First-principles data

Task: estimate the r2SCAN meta-GGA result for SmNa3Br6 in R-3, rhombohedral (remark: doubtful: it includes the strain energy of another functional's geometry).
Answer: formation energy -1.98 eV per atom

Q: What does rMS-RPBEl give for ZnCu2GeTe4 in I-42m, tetragonal?
A: The calculated gap between the highest occupied and lowest unoccupied levels is 0.000 eV.

Q: What does r2SCAN meta-GGA give for an isolated sheet of AsP5?
A: The a is 3.336 angstrom, the b-axis lattice constant is 14.37 angstrom and the geometric thickness (center to center of the outermost atoms) is 2.979 angstrom.

Q: What does DFT-LDA give for the (0001) surface plane of nickel selenide (NiSe) in P63/m, hexagonal (5.6 Å thin film)?
A: The average DOS within approximately ±0.2 eV of the Fermi level is 1.125 states/eV per atom.

Q: What does HSE06 hybrid DFT give for Ni4WMo3V8 in I4/mmm, tetragonal?
A: The formation energy is 0.00 eV per atom.

Task: estimate the PET-OMat-S (machine-learned potential) result for a neutral hafnium-site vacancy (site 1 of 2) in NbHf4C5 in C2/m, monoclinic (pure-element reservoirs, 30-atom supercell).
Answer: defect formation enthalpy ΔHf 8.79 eV

Q: What does r2SCAN+rVV10 give for platinum-site nickel in Al8Pt in I4/mmm, tetragonal (1 out of 8)?
A: The average DOS within approximately ±0.4 eV of the Fermi level is 0.371 states/eV per atom.

Q: What does r2SCAN+rVV10 give for Sn5ZnMg2O8 in Pmm2, orthorhombic?
A: The average volume per atom is 16.4 Å³ per atom.